InSrBa (space group #12)
functional: DFT (r2SCAN)
modulus of the strontium nuclear quadrupole coupling e²Qq/h: 30.9 MHz
highest nuclear quadrupole resonance frequency of strontium: 5.14 MHz
main component Vzz of the EFG tensor at In: -3.25 ×10²¹ V/m²
In quadrupolar asymmetry parameter ηQ: 0.04
modulus of the indium nuclear quadrupole coupling e²Qq/h: 60.7 MHz
highest nuclear quadrupole resonance frequency of indium: 10.1 MHz

Ti2Ta8Ir (space group C2/m)
functional: DFT (r2SCAN)
modulus of the iridium nuclear quadrupole coupling e²Qq/h: 72.3 MHz
highest nuclear quadrupole resonance frequency of iridium: 36.5 MHz

Ga3Pt4IrLa2 (space group #115)
functional: DFT (r2SCAN)
modulus of the iridium nuclear quadrupole coupling e²Qq/h: 111 MHz
highest nuclear quadrupole resonance frequency of iridium: 55.6 MHz

Ir9Hf2Sc (space group #123)
functional: DFT (r2SCAN)
modulus of the hafnium nuclear quadrupole coupling e²Qq/h: 49.2 MHz
highest nuclear quadrupole resonance frequency of hafnium: 10.5 MHz

K2HgPo2 (space group Ibam)
functional: r2SCAN+rVV10
modulus of the mercury nuclear quadrupole coupling e²Qq/h: 17.5 MHz
highest nuclear quadrupole resonance frequency of mercury: 9.87 MHz

ThAuLiTe3 (space group #63)
functional: r2SCAN+rVV10
modulus of the gold nuclear quadrupole coupling e²Qq/h: 11.8 MHz
highest nuclear quadrupole resonance frequency of gold: 5.91 MHz

Al2Au2Ba (space group #139)
functional: DFT (r2SCAN)
modulus of the gold nuclear quadrupole coupling e²Qq/h: 54.6 MHz
highest nuclear quadrupole resonance frequency of gold: 27.3 MHz

LaAuSb (space group P3m1)
functional: r2SCAN+rVV10
modulus of the gold nuclear quadrupole coupling e²Qq/h: 120 MHz
highest nuclear quadrupole resonance frequency of gold: 59.8 MHz